{"formula": "TaNiSi", "sg": "Pnma", "xc": "PET-OMat-S (machine-learned potential)", "atomic volume [Å3/atom]": 13.5}
{"formula": "Hf3SSe3Te2", "sg": "Cm", "xc": "HSE06", "remark": "doubtful", "calculated minimum direct energy gap [eV]": 0.423}
{"formula": "Ni3Sn4", "sg": "C2/m", "case": "-3.6% axial strain in the [100] direction", "experiment": "unstrained Ni3Sn4 (C2/m): band gap 0 eV (metallic, no gap)", "xc": "HSE06", "calculated E_gap [eV]": 0.00}
{"formula": "C3H20N4O10", "sg": "Fmm2", "xc": "PET-OMat-S+D3(BJ) (machine-learned potential)", "lowest Γ-point phonon frequency excluding acoustic modes (imaginary reported as negative) [cm-1]": 43.12}
{"formula": "SiH8", "sg": "I-4m2", "case": "pressurized to 1 GPa", "xc": "DD-RSH-CAM", "calculated minimum direct energy gap [eV]": 10.93}
{"formula": "W2TiS2Se2Te2", "sg": "P3m1", "xc": "HLE17", "average DOS within approximately ±0.2 eV of the Fermi level [states/eV per atom]": 0.294, "spin polarisation in the vicinity of the Fermi level [%]": 37.00, "maximum site-projected spin moment [μB]": 1.275}
{"formula": "Pd2NiSi4", "sg": "R-3m", "xc": "HSEsol", "calculated E_gap [eV]": 0.00}
{"formula": "Cd5Hg2S7", "sg": "R3m", "xc": "SevenNet-l3i5 (machine-learned potential)", "compression modulus [GPa]": 52}